With DFT-r2SCAN, we obtain for an amorphous SiO₂/HfO₂ stack with an oxide layer whose cations are 75% tantalum and 25% strontium (remark: a learned potential made the glass) an extra thickness of 3.09 angstrom and a relative energy per cation (crystalline oxide = 0) of -0.347 eV.
With DFT-r2SCAN, we obtain for amorphous SiO2/HfO2 with an oxide layer of 75% Lu and 25% Dy (remark: a learned potential made the glass) an extra thickness of 2.45 angstrom and a relative energy per cation (crystalline oxide = 0) of 0.097 eV.
Calculations on an amorphous SiO₂/HfO₂ stack with an oxide layer whose cations are 75% barium and 25% cesium with DFT-r2SCAN (remark: a learned potential made the glass) yield an extra thickness of 3.31 angstrom and a relative energy per cation (crystalline oxide = 0) of -1.47 eV.
Calculations on amorphous SiO2/HfO2 with an oxide layer of 75% Cs and 25% Y with DFT-r2SCAN (remark: a learned potential made the glass) yield an extra thickness of 3.54 angstrom and a relative energy per cation (crystalline oxide = 0) of -1.32 eV.